r2SCAN+rVV10 predicts that one Ta adatom on the Cu(110) surface biaxially compressed by 1.5% (remark: the adatom is metastable, as it's lower once it enters or rearranges the surface; the adatom is partly embedded, or the surface buckles under it) has an energy change on exchange with a surface atom of -0.654 eV.